Simulation summary

Within SevenNet-l3i5 (machine-learned potential), triclinic ordered Y₂Mg₃Si₀.₅Ge₁.₅ [P1] is found to have a ΔH_mix relative to Y₂Mg₃Si₂ (C2/m) and Y₂Mg₃Ge₂ (C2/m) of -1.254 meV atom⁻¹.